Pt5Cu (Cmmm) | r2SCAN meta-GGA | density of states within about 0.4 eV of the Fermi level: 0.996 states/eV per atom
Hg3Zn2Te5 (Imm2), (100) surface, 4.5 Å film | HSE06 hybrid DFT | mean distance to the nearest neighbour: 2.644 Å | distance between the film's outermost nuclei: 2.981 Å | shortest distance between two atoms: 2.579 Å
Co2RhNi2Al5 (Amm2) | DFT-LDA (remark: doubtful: it includes the strain energy of another functional's geometry) | energy of formation: -0.74 eV per atom
Ti2VC2 (C2/m), neutral vanadium on the Ti site (4-fold site), 30-atom cell | r2SCAN meta-GGA | mean outward shift of the defect site's first shell of neighbours: -0.040 Å | largest shift of a host atom: 0.050 Å
Ni3GeS4 (I-42m), Sb atom occupying a Ni lattice site (site 1 of 2), 1 in 12 | BEEF-vdW (remark: doubtful: it includes the strain energy of another functional's geometry) | substitution energy: 1.78 eV
CoNiInSb (Pmma) | SevenNet-0 (machine-learned potential) | bulk modulus: 117 GPa
MgMo4Ir5 (P4/mmm) | GGA-PBEsol (remark: without LO-TO splitting) | top optical phonon: 307 cm⁻¹
VPd2NiGe2 (P-4m2) | HSE06 hybrid DFT | net moment: 0.56 μB per atom